Calculated properties

formula  symmetry  theory  result
tetragonal NiFePt2Ca4N2  I4/mmm  DFT-LDA  electronic density of states near the Fermi level (within about 0.4 eV) 0.497 states/eV per atom; spin polarization around the Fermi energy -21.12 %; largest local magnetic moment (spin contribution) 1.393 μ_B
trigonal NaKPH  P3m1  vdW-DF2  Debye temperature from elastic wave velocities 258.2 K